Simulation summary

Calculations on *MoOI4 → *MoI4 + *O on t-MoSi2(112) (tetragonal phase, Si-terminated) with rev-vdW-DF2 (remark: an earlier saddle may be higher) yield a Mo-O bond length in the transition state (breaking bond) of 2.58 Å, a magnitude of the TS imaginary frequency with the slab atoms held fixed of 5 cm-1, a net Bader charge on the adsorbate in the activated complex of -2.12 e and a ZPE(TS) − ZPE(reactant state) of -0.01 eV. With rev-vdW-DF2//r2SCAN+rVV10, we obtain for the reaction OH(surface) + 1/2 Cl2(g) → Cl(surface) + 1/2 O2(g) + 1/2 H2(g) on α-cristobalite SiO2(101) with 4.9 single silanols per nm², after replacing 0.6 OH per nm² by Cl (1.63 nm² cell) (remark: not checked against measurements) a mean reaction energy between zero coverage and this coverage of 1.73 eV. With r2SCAN+rVV10 on r2SCAN geometries, we obtain for an extra Bi atom in amorphous SiO2 (charge 0, mean over cells' lowest sites) (remark: not checked against measurements; a learned potential made the glass) a dissolution energy relative to bulk Bi of 2.20 eV and an E_sol (ref. free Bi atom) of -0.35 eV. Calculations on the exit-channel complex of the gas-phase Al(C2H5)3 + SiH2Cl2 → Al(C2H5)2Cl + SiH2ClCH2CH3 ligand exchange (singlet) with ωB97X-D3(BJ) yield a r(Al–C) of the scissile bond of 4.12 Å, a Mayer bond index of the Al-C bond that the reaction cleaves of 0.00, a r(Si–Cl) of the scissile bond of 3.50 Å, a Mayer bond index of the Si-Cl bond that the reaction cleaves of 0.04, an Al-Cl bond distance (bond that forms during the reaction) of 2.15 Å and an Al-Cl Mayer bond order (bond formed by the reaction) of 1.01. Calculations on the displacement of 2 H2O from aqueous [Cu(C6H4O2)(H2O)2] by C6H4O2²⁻ to form [Cu(C6H4O2)2]²⁻ (ligand, in any protonation state: catecholate) with r2SCAN-D4/SMD//B3LYP-D4 with 12 explicit outer waters (remark: the same calculation in ωB97M-V/SMD missed its lab check; the method's mean absolute error on like measurements is 1.9 log units; a ligand is largely a radical, so the oxidation state is only formal) yield a log K for binding at 25 °C of 14.0. Calculations on a Ti atom (bonded to 4 N at 1.98 to 2.11 Å and 1 O at 2.22 Å; 3.4 Å from the defect's centre; in the electrode's outer plane against the amorphous HfO2) at Al on N's site (2.3 Å into the amorphous HfO2 from the electrode's outer plane) in a stack of amorphous HfO2 and amorphous SiO2 between TiN(001) electrodes with 1.7 more O per nm² with LAK ΔSCF on r2SCAN geometries (remark: atoms' shifts narrowly missed their lab check; one small model of the interface; includes a wider rearrangement of the stack; atoms move off their sites) yield a Fermi-level-referenced Ti 2p3/2 binding energy (calibrated with one measured line) of 454.83 eV and a Ti 2p binding energy shift with respect to the average peak position within the electrode without the defect of -0.17 eV. With transition-state theory on optB88-vdW//r2SCAN+rVV10, we obtain for the reaction [C2H3O2]* + MoO2Cl2 → Cl* + [C2H3O2]MoO2Cl* at a full inhibitor layer of acetic acid (bound by AcOH → C2H3O2* + ½ H2; 7.4 per nm²), less one molecule per cell, on pristine W(110) (1.48 nm² cell, gas at 10 Pa) (remark: not checked against measurements; from a constrained structure, not a true saddle; the product can fall back, so it assumes a further step that takes 1 s; with estimated vibrations) a log10 of the site-normalized net reaction rate in s⁻¹ at 250 °C, with competing channels neglected of -12.8, a log10 of the site-normalized net reaction rate in s⁻¹ at 400 °C, with competing channels neglected of -13.1 and a log10 of the site-normalized net reaction rate in s⁻¹ at 550 °C, with competing channels neglected of -13.3. With r2SCAN+rVV10, we obtain for monolayer α-In2Se3 (at -2% biaxial strain, uniform polarization reversal at fixed lattice, starting with the fourfold metal below and sixfold above, s is the path length over all atoms) (remark: not checked against measurements) an energy relative to the start at s = 2.94 Å of -39.1 meV per 5-atom cell, an energy relative to the start at s = 3.38 Å of -25.0 meV per 5-atom cell, an energy relative to the start at s = 3.79 Å of 5.1 meV per 5-atom cell, an energy relative to the start at s = 4.25 Å of 21.0 meV per 5-atom cell, an energy relative to the start at s = 4.66 Å of 16.9 meV per 5-atom cell and an energy relative to the start at s = 5.07 Å of 5.9 meV per 5-atom cell. Calculations on CH3Cl/Al3Ti(110) (Al-terminated) with detailed balance with unit sticking on rev-vdW-DF2 (remark: this method missed its lab check on binding energies) yield a common logarithm of the desorption rate coefficient k_des in s⁻¹ at 200 °C of 11.6, a common logarithm of the desorption rate coefficient k_des in s⁻¹ at 300 °C of 12.0 and a common logarithm of the desorption rate coefficient k_des in s⁻¹ at 400 °C of 12.2. Calculations on an extra Cu atom in amorphous Cu50Zr50 (relaxed from the largest voids, mean over sites) with RPBE on r2SCAN geometries (remark: the same calculation in r2SCAN missed its lab check; a learned potential made the glass; other atoms move most in some hops; single hops understate the barrier to diffusion) yield an energy barrier of the most facile single hop of 0.68 eV. Calculations on CH3 on Rh(111) with 4.0 preadsorbed CH per nm² (1.01 nm² cell) with rev-vdW-DF2 (remark: this method missed its lab check on clean surfaces) yield a chemisorption or physisorption energy (negative if bound) of -2.04 eV and a change in adsorption energy relative to the clean surface (positive = weaker binding) of 0.09 eV. Calculations on solid Sn(C8H15N2)2 (C8H15N2 has SMILES CC(C)(C)N=C1CCC[N-]1) (molecular crystal, space group P21/c, 4 formula units per primitive cell) with r2SCAN+rVV10//rev-vdW-DF2 (remark: the same calculation in rev-vdW-DF2 missed its lab check on differences between like compounds) yield an energy of sublimation in the static-lattice approximation of 132.1 kJ mol⁻¹ and a ΔH_subl at 298 K (est., static energy less 2RT) of 127.2 kJ mol⁻¹. Calculations on the reaction SiHSiH3(g) + H* → SiH2(SiH3)* (insertion in a surface bond) at a surface Si atom on H-covered Si(110) (1.25 nm² cell) with r2SCAN+rVV10 (remark: a structure isn't fully relaxed) yield a change in the product's energy relative to the separated reactants on including ZPE of 0.12 eV. Calculations on the gas-phase dissociative ionization e⁻ + TiF2(OH)2 → TiF2(OH) + OH⁺ + 2 e⁻ with CCSD(T)//ωB97X-D3(BJ) (remark: not checked against measurements) yield a thermodynamic threshold (T = 0 K) of 17.54 eV. With r2SCAN+rVV10, we obtain for w-AlN ((0001) film at -3% biaxial strain) an average Bader charge per Al atom of 2.50 e and an average Bader charge per N atom of -2.50 e. With transition-state theory with Eckart tunneling on PW6B95-D3(BJ)//ωB97X-D3(BJ), we obtain for the gas-phase ligand exchange Ru(EtCp)2 + AlH3 → RuH(EtCp) + AlH2(EtCp) (remark: not checked against measurements; in ωB97M-V at 300 °C it's limited by the products' separation, so only an upper bound) a log10(k∞/cm³ molecule⁻¹ s⁻¹) at 100 °C of -43.5, a log10(k∞/cm³ molecule⁻¹ s⁻¹) at 200 °C of -35.4, a log10(k∞/cm³ molecule⁻¹ s⁻¹) at 300 °C of -30.1 and a log10(k∞/cm³ molecule⁻¹ s⁻¹) at 400 °C of -26.4. With scalar-relativistic Hartree-Fock, we obtain for an isolated C⁰–Ti⁰ atom pair (lowest electronic state found, spin-unrestricted) (remark: unlike r2SCAN's) a twice the total spin projection (2S_z) at 0.4 Å of 2, a twice the total spin projection (2S_z) at 0.45 Å of 2, a twice the total spin projection (2S_z) at 0.5 Å of 2, a twice the total spin projection (2S_z) at 1 Å of 2, a twice the total spin projection (2S_z) at 1.1 Å of 2 and a twice the total spin projection (2S_z) at 1.4 Å of 2. Calculations on the surface reaction Rh(C2H5)(CO)2_ads → Rh(CO)2_ads + C2H5_ads at the Al/Rh-terminated (110) surface of RhAl with optB88-vdW//rev-vdW-DF2 (remark: the same calculation in rev-vdW-DF2 missed its lab check) yield a reaction barrier measured from the adsorbed reactant of 0.65 eV. With BEEF-vdW on rev-vdW-DF2 geometries, we obtain for an ordered monolayer of the amine C18H39N (R-NH2 → RNH2*, R = octadecyl) on bare (001) surface of the monoclinic polymorph of WO3 (1.84 molecules per nm², 1 per cell) (remark: this kind of calculation missed its lab check; such changes were mostly too negative) a work function change upon coating (vacuum level shift, no band bending) of -1.27 eV. With PBEsol (partly with r2SCAN force constants) + T-matrix and Boltzmann transport, we obtain for a W substitutional on Ga (W_{Ga}) in ZnInGaO4 (indium gallium zinc oxide) [R3m, no. 160] (ordered model, charge +3, no free-carrier scattering, 1e20 defects/cm³, averaged over directions) (remark: the same calculation in r2SCAN missed its lab check on dopants that give free carriers; the defect's scattering is probably a little low; the real, disordered material conducts heat much less well) a phonon heat conductivity at a temperature of 200 K of 25.5 W/(m·K), a phonon heat conductivity at a temperature of 400 K of 12.5 W/(m·K) and a phonon heat conductivity at a temperature of 600 K of 8.40 W/(m·K). With HSE06, we obtain for In on Zr's site in monoclinic ZrO2 [P21/c] (net spin 1 μB at charge 0 and 0 μB at charge -1) (remark: the same atoms are lower as another defect; the host also self-traps holes; from an extrapolated curve; such barriers missed their lab check, and real ones can be far lower) a classical barrier to hole trapping by the defect in charge state -1, from configuration-coordinate curves of 0.07 eV and a ΔEb for h⁺ capture (Marcus), initial charge state -1 of 0.09 eV. With CCSD(T)//ωB97X-D3(BJ), we obtain for the gas-phase dissociative ionization e⁻ + SiMe3(NC4H8) → SiMe3 + NC4H8⁺ (rearranged) + 2 e⁻ (ligand: pyrrolidino) (remark: not checked against measurements) a thermodynamic threshold (T = 0 K) of 9.33 eV. Calculations on the etch step (*N)2(*NH)TiF + H2O(g) → (*N)2TiF(OH)···*NH2 (H2O adding across the Ti-N back bond (to *NH); Ti in place of the reacting Si atom) on β-Si3N4(0001) with a mixed termination of 6.0 NH2 nm⁻² and 6.0 NH nm⁻² (1.50 nm² cell) with r2SCAN+rVV10 yield a d(Ti–O) of the new bond in the product of 1.95 Å and a d(N–H) of the new bond in the product of 1.02 Å. With ωB97X-D3(BJ), we obtain for gaseous SiH3(CH2SiMe3) (name: (trimethylsilylmethyl)silane) a distance from central Si to ligand H of 1.489 Å, a distance from central Si to ligand C of 1.862 Å, a smallest C-Si-H angle (at the central atom) of 111 degrees, a largest C-Si-H angle (at the central atom) of 112 degrees and a H-Si-H angle (at the central atom) of 108 degrees.